{"compound": "TiGe₃O₈", "space_group": "P-4m2", "system": "(001) surface plane, against: Si", "method": "HSE06, with the vacuum from r2SCAN+rVV10", "HSE06 ionization potential [eV]": 9.51, "electron affinity (EA) from the HSE06 hybrid functional [eV]": 4.81}
{"compound": "cadmium dibromide", "space_group": "R-3m", "system": "(0001) surface plane", "method": "HSE06, with the vacuum from r2SCAN+rVV10", "HSE06 ionization potential [eV]": 7.99, "electron affinity (EA) from the HSE06 hybrid functional [eV]": 3.92}